We ran r2SCAN+rVV10 on Sr6Bi2AsSe in P21/c and found that its 4p-projected electron count per As site in the occupied bands is 5.0, its centre of gravity of the occupied As 4p states with respect to the Fermi energy is -2.29 eV, its 4p-projected electron count per Se site in the occupied bands is 5.4 and its centre of gravity of the occupied Se 4p states with respect to the Fermi energy is -4.10 eV.

When TiNi6Ga in P4/mmm is calculated with DFT-r2SCAN, the C11 is 289 GPa, the C12 is 164 GPa, the C13 is 177 GPa, the C33 is 276 GPa, the C44 is 138 GPa and the C66 is 130 GPa.

When Cs2NaRuF6 in Fm-3m is calculated with DFT-r2SCAN, the principal EFG component Vzz at the F site is 12.4 ×10²¹ V/m² and the F quadrupolar asymmetry parameter ηQ is 0.00.

We ran DFT-r2SCAN on NaLi3Ti2O6 in C2/m and found that its ⟨V_Bader⟩(Na) is 6.8 Å³, its ⟨V_Bader⟩(Li) is 3.1 Å³, its ⟨V_Bader⟩(Ti) is 6.7 Å³ and its ⟨V_Bader⟩(O) is 13.9 Å³.

We ran r2SCAN+rVV10 on Ta2VS6 in C2/m and found that its plasma frequency ωp is 1.18 eV, its root-mean-square Fermi velocity is 1.82 ×10⁵ m/s, its ρλ is 81.1 ×10⁻¹⁶ Ω m², its lowest Drude plasma frequency is 0.47 eV, its highest plasma frequency ωp in any direction is 1.72 eV and its ρλ product along the best axis is 39.9 ×10⁻¹⁶ Ω m².

When CsAgPaS3 in Cmcm is calculated with r2SCAN+rVV10, the principal EFG component Vzz at the Cs site is 6.98 ×10²¹ V/m², the Cs quadrupolar asymmetry parameter ηQ is 0.10, the unsigned quadrupole coupling constant (QCC) of Cs is 0.579 MHz, the highest-frequency Cs NQR line is 0.124 MHz, the principal EFG component Vzz at the Ag site is -3.99 ×10²¹ V/m² and the Ag quadrupolar asymmetry parameter ηQ is 0.44.

We ran DFT-r2SCAN on Sc3NiIr2 in Cmmm (remark: metallic, and in good metals electrons carry most of the heat) and found that its electronic thermal conductivity LσT at 300 K (Wiedemann–Franz) is 110 W/mK, its bulk/shear modulus ratio is 2.96, its longitudinal sound velocity is 4.80 km s⁻¹, its transverse wave speed cT is 2.31 km s⁻¹, its average sound speed v_avg is 2.60 km s⁻¹, its θ_Debye is 305 K and its minimum lattice thermal conductivity κ_min is 0.81 W/mK.

We ran r2SCAN+rVV10 on TlCm5Se8 in I-4 and found that its Cm–Se nearest-neighbor distance is 2.90 Å and its Tl–Se nearest-neighbor distance is 3.11 Å.